With DFT-r2SCAN, we obtain for the GaN/a-Ta0.8Mg0.2O1.6N0.4 interface (remark: a learned potential made the glass) a ρ (insulator) of 7.190 g/cm3 and an ε∞ of the gate dielectric of 4.532. Calculations on a GaSb/In0.9375Al0.0625As0.875Sb0.125 heterostructure (substrate: GaSb(001)) with HSE06 + spin-orbit coupling yield an Ec(second layer) - Ec(first layer) of -0.792 eV, an Ev(first layer) - Ev(second layer) of 0.453 eV, a calculated band gap Eg of the first layer of 0.589 eV and a calculated band gap Eg of the second layer of 0.250 eV.